DFT results

Compound, System, Theory, Remark, Result
Zn(C2H5)(hfac)* → Zn(C2H5)* + hfac* on the Ru(0001) surface, hfac: hexafluoroacetylacetonate, rev-vdW-DF2, the saddle has no imaginary mode on a rigid slab, breaking Zn-O bond distance at the TS 2.54 angstrom; total net Bader charge of the adsorbed species in the TS geometry -1.09 e; ZPE correction to the forward barrier -0.01 eV
Zn(C2H5)(acac)* → Zn(C2H5)* + acac* on Rh(111), acac: acetylacetonate, rev-vdW-DF2, -, "breaking Zn-O bond distance at the TS 2.69 angstrom; transition-state imaginary-mode wavenumber with immobile slab atoms, sign dropped 18 cm^-1; total net Bader charge of the adsorbed species in the TS geometry -0.41 e; ZPE correction to the forward barrier 0.01 eV"